First-principles data

Q: What does HSE give for a N_O center in α-PbO2-type germanium dioxide (No. 60)?
A: The transition level ε(+2/+3) measured from the VBM is 0.07 eV, the transition level ε(+2/+3) measured down from the CBM is 3.91 eV, the transition level ε(+1/+2) measured from the VBM is 0.98 eV, the transition level ε(+1/+2) measured down from the CBM is 3.00 eV, the transition level ε(0/+1) measured from the VBM is 1.19 eV and the transition level ε(0/+1) measured down from the CBM is 2.79 eV.

Q: What does r²SCAN give for the orthorhombic Ta2S(001) surface (No. 57) (outermost layer half a plane of S, subsurface Ta)?
A: The WF is 4.53 eV.

Task: estimate the r²SCAN result for the cubic PdRhNb6(100) surface (No. 200) (outermost layer Nb2Rh, subsurface Nb).
Answer: WF 4.31 eV

Q: What does r²SCAN give for a neutral Vac_As center in zinc-blende gallium arsenide (No. 216) (As-rich)?
A: The unrelaxed formation energy E_f is 4.15 eV.

Task: estimate the r2SCAN with HSE06 band edges result for a Cr_Na center in orthorhombic Na2RbBO3 (No. 59).
Answer: ZPL energy for electron capture by the +2 charge state 3.30 eV, E_rel (e⁻ capture at q = +2) 1.48 eV, average phonon energy for electron capture in charge state +2 77 meV, lower bound to the Huang-Rhys S factor for electron capture at a centre in charge state +2 19.2, classical barrier for nonradiative electron capture in the +2 charge state 0.56 eV and photoluminescence peak energy for radiative recombination of a conduction-band electron with the defect in charge state +2 1.82 eV

Task: estimate the r²SCAN result for a dilute Al solute in ZrCu2Zn (Fm-3m) (remark: it replaces Zn).
Answer: solution energy at the solubility limit -0.12 eV and solute-induced volume change 1.0 Å³ per solute atom

Q: What does HSE give for the monoclinic TaBa2N3(001) surface (No. 15) (outermost layer N, subsurface Ba, from the bulk band edges)?
A: The E_vac − E_VBM is 4.37 eV.

Task: estimate the r2SCAN with HSE06 band edges result for a La_Ca center in monoclinic InCaF5 (No. 15).
Answer: PL band width W(300 K) for hole capture by the 0 state 0.92 eV

Task: estimate the r2SCAN with HSE06 band edges result for N on O's site in hexagonal BaAl2O4 (P63) (site 6c at 0.18 0.68 0.74) (remark: further charges may be stable).
Answer: ZPL (h⁺ capture at q = -1) 2.92 eV, reorganization energy for hole capture by the q = -1 defect 1.10 eV, average vibrational quantum for hole capture by a center of charge -1 64 meV, lower bound on the Huang–Rhys factor S for hole capture in charge state -1 17.1, classical nonradiative hole-trapping barrier (defect charge -1 before capture) 0.74 eV and luminescence peak if a centre of charge -1 captures a hole radiatively 1.81 eV

Q: What does r2SCAN+rVV10 give for a self-trapped electron in Mg2HgTe3 (Cc) (remark: no self-trapped carrier was found)?
A: The energy gain of the trapped state over the delocalized state is 0.00 eV.

Q: What does r2SCAN+rVV10 give for monoclinic GeOSe (No. 5)?
A: The layer-to-layer distance in the crystal is 5.36 angstrom and the shortest distance between atoms in adjacent layers is 3.39 angstrom.

Q: What does HSE give for a Vac_Ge center in orthorhombic Mg2GeSiN4 (No. 31)?
A: The transition level ε(-2/-1) measured from the VBM is 2.40 eV, the transition level ε(-2/-1) measured down from the CBM is 1.57 eV, the transition level ε(-3/-2) measured from the VBM is 2.53 eV, the transition level ε(-3/-2) measured down from the CBM is 1.44 eV, the transition level ε(-4/-3) measured from the VBM is 3.34 eV and the transition level ε(-4/-3) measured down from the CBM is 0.63 eV.